Computed values

Compound	Symmetry	Case	Functional	Remark	Result
RuCu2Al2	I4/mmm	(001) surface, slab: large	r2SCAN	-	adsorption energy of F by r2SCAN -2.23 eV
Mg2Ti3N2	P-3m1	(0001) surface	r2SCAN	on (0001), next to Mg	energy of H2O's fragments side by side in r2SCAN -2.09 eV